When F on O's site in amorphous InGaZnO4 (cooled at 270 K/ps) (at an O site originally bonded to Ga at 1.87 Å, Zn at 2.03 Å, Zn at 2.05 Å, In at 2.26 Å) is calculated with DD-PBE0 (remark: a learned potential made the glass; not checked against measurements; one site in one model; may include the glass's own relaxation; includes a lasting rearrangement of the glass), the Fermi level, counted upwards from the conduction band minimum, at which the ion takes two electrons and parts into a neutral O vacancy and a distant ion (charge +1) is 0.21 eV.